Crystal	Case	Functional	Remark	Result
low-density non-crystalline InGaZnO$_{4}$ (mass density 5.24 g/cm³)	O atom (neighbours Zn at 1.92 Å (which has 4 O), Zn at 2.01 Å (3 O), In at 2.07 Å (5 O), In at 2.42 Å (5 O)), defect-free, quenched sample 1, 1 eV broadening, energy scale calibrated to ZnO's measured peak	r2SCAN with a full core hole	not checked against measurements; a learned potential made the glass	maximum cross-section σ$_{max}$ of the 1st of 3 O K-edge absorption peaks 0.85 Mb; σ$_{peak}$ (O K-edge, 2nd of 3 peaks) 0.79 Mb; peak absorption cross section σ$_{peak}$ at the oxygen K edge (3rd peak out of 3) 0.68 Mb
Ta(CH$_{3}$)I$_{4}$* → TaI$_{4}$* + CH$_{3}$* on Al-terminated Al$_{3}$Ta(110)	-	harmonic transition-state theory on RPBE//rev-vdW-DF2	-	log10 of the rate constant of the forward reaction in s⁻¹ at 200 °C 8.9; log10 of the rate constant of the forward reaction in s⁻¹ at 300 °C 9.5; log10 of the rate constant of the forward reaction in s⁻¹ at 400 °C 10.0; log10 of the reverse rate constant in s⁻¹ at 300 °C, per site at unit coverages -1.0
aqueous etch step in which F⁻ breaks the Si-O bond of SiH$_{3}$-OH	3 further explicit waters, etchant at 1 mol/L, associative path	ωB97M-V/SMD//B3LYP-D4	this method missed its lab check; no saddle was found, so a constrained structure stands in for it	electronic energy of the second transition state (Si–O bond breaking with hydrogen transfer) with respect to the isolated reactants 35.7 kJ/mol
AlMe3 adsorbed on α-quartz SiO2(0001) with 9.7 F per nm²	coverage 0.70 per nm², intact	r2SCAN+rVV10	at best metastable, as a reacted form is lower in r2SCAN+rVV10	sum of the net atomic Bader charges over the adsorbate 0.04 e; adsorption-induced change in vacuum level, ΔE$_{vac}$ 0.25 eV
vacant O site near the boundary between non-crystalline ZrO$_{2}$ and non-crystalline SiO$_{2}$	0.3 Å into the amorphous ZrO2 from interface 1, total charge 0, reaction: the O vacancy + H2 → 2 H on its cations	r2SCAN meta-GGA	one path at one site in one model; the H2 is bound to the site; may include a change elsewhere in the stack; not checked against measurements	transition-state energy relative to the isolated neutral site and gas-phase H$_{2}$ 0.58 eV; energy of the reaction-path end point relative to the neutral site and H$_{2}$ at infinite separation -0.70 eV
gas-phase reaction GaF2 → GaF + F	-	a collision-limit estimate on r2SCAN-D4//PBE0-D3(BJ)	not checked against measurements	log10 of the upper-bound first-order rate constant (s⁻¹) in the high-pressure limit at 200 °C -17.8; log10 of the upper-bound first-order rate constant (s⁻¹) in the high-pressure limit at 300 °C -11.9; log10 of the upper-bound first-order rate constant (s⁻¹) in the high-pressure limit at 400 °C -7.9
bare Ru(0001)	reaction Hf(OtBu)4 → Hf(OtBu)3* + OtBu* (Hf(OtBu)4 = tetrakis(tert-butoxo)hafnium) at a full inhibitor layer of (dimethylamino)trimethylsilane (bound by SiMe3(NMe2) → SiC5H14N* + ½ H2; 1.9 per nm²), less one molecule per cell,, 1.57 nm² cell, gas at 10 Pa	transition-state theory on r2SCAN+rVV10	not checked against measurements; an unconfirmed saddle; with estimated vibrations	log10(ν / s⁻¹) of the reaction out of the adsorbed state at 250 °C 11.8; base-10 logarithm of the unimolecular rate constant from the adsorbed state in s⁻¹ at 250 °C 1.3
In2/H-Si(111), with one H on every top Si atom	lowest form found, unreacted with the surface	rev-vdW-DF2	the same calculation in r2SCAN+rVV10 missed its lab check; rests on an intact structure that is metastable against reacting with the surface	−E$_{form}$ per atom of the adsorbed cluster, relative to isolated adatoms (positive = stable) 0.21 eV; adatom detachment energy (one atom, final state an isolated adatom) 0.43 eV; binding energy per atom relative to free atoms (positive = bound) 1.00 eV